Computed values

TiTaSe (001) (space group P4/nmm) by r2SCAN+rVV10 => surface energy 0.25 J/m2